Computed values

Crystal & Space group & Case & Functional & Remark & Result \\
\hline
gaseous SnCl2Br2 & - & name: dibromodichlorotin & ωB97X-D3(BJ) & - & Hirshfeld charge on the Sn atom 0.50 e; Hirshfeld charge on each Cl atom -0.15 e; Hirshfeld charge on each Br atom -0.10 e \\
amorphous Ga-Zn oxide (Ga:Zn = 1:5) & - & Zn atom (bonded to 3 O and 1 H; to 4 O without the defect; 1.80 Å from the defect) at interstitial H (charge -1; as H on metal; nearest metals Zn at 1.6 Å, Zn at 1.8 Å, Zn at 2.6 Å, Ga at 2.9 Å and Zn at 3.2 Å) & r²SCAN & such values missed their lab check; a learned potential made the glass; usually not the lowest form at this charge & quadrupole coupling C_Q of ⁶⁷Zn 41.9 MHz; field-gradient asymmetry η 0.17 \\
gaseous OsH4 & - & name: osmium tetrahydride & ωB97X-D3(BJ) & - & zero-point energy 0.828 eV; lowest harmonic wavenumber 802 cm-1; highest harmonic wavenumber 2325 cm-1 \\
β-Si3N4(10-10) with 4.5 NH2 and 4.5 NH per nm² & - & band of the antisymmetric N-H stretch of hydrogen-bonded NH2 bonded to Si (6 modes per cell), 1.3 nm² cell & HSE06-D3(BJ) & - & mean length of the stretching bonds 1.013 Å \\
the aqueous cleavage of the Si-Ge bond of SiH2(OH)-GeH3 (a cluster model of SiGe) by OH⁻ & - & 3 further explicit waters, etchant at 1 mol/L, associative path & ωB97M-V/SMD//B3LYP-D4 & this method missed its lab check; ωB97M-V's barriers for Ge and SiGe are far above those from measured etch rates & gas-phase electronic part of the Gibbs energy barrier at 25 °C 32.9 kJ/mol; continuum solvation part of the Gibbs energy barrier at 25 °C 13.2 kJ/mol; zero-point part of the Gibbs energy barrier at 25 °C 0.4 kJ/mol; thermal enthalpy part of the Gibbs energy barrier at 25 °C -6.7 kJ/mol; entropic (-TΔS) part of the Gibbs energy barrier at 25 °C 19.4 kJ/mol \\
the reaction ScCl3* + AlCl2* → AlCl3* + ScCl2* on Al/Sc-terminated Al3Sc(111) & - & - & harmonic transition-state theory on RPBE//rev-vdW-DF2 & the barrier may be too low, as DFT didn't follow the whole path & log10 of the forward rate constant in s⁻¹ (200 °C, per site at unit coverages) 3.5; log10 of the forward rate constant in s⁻¹ (300 °C, per site at unit coverages) 5.2; log10 of the forward rate constant in s⁻¹ (400 °C, per site at unit coverages) 6.3; log10 of the backward rate constant in s⁻¹ (300 °C, per site at unit coverages) 13.1 \\
C40 VSi2 & P6222 & - & RPBE + Boltzmann transport & the same calculation in r2SCAN missed its lab check & phonon-limited resistivity at 295 K (along a) 67.5 μΩ cm; phonon-limited resistivity at 295 K (along c) 36.0 μΩ cm; phonon-limited resistivity at 295 K (averaged over directions) 52.3 μΩ cm \\
CsCl-type OsAl & - & structure optimized with r2SCAN & PBEsol & - & ballistic conductance per area (across the (001) plane) 1.26 ×10¹⁵ S/m²; ballistic conductance per area (across the (110) plane) 1.37 ×10¹⁵ S/m²; ballistic conductance per area (across the (111) plane) 1.39 ×10¹⁵ S/m² \\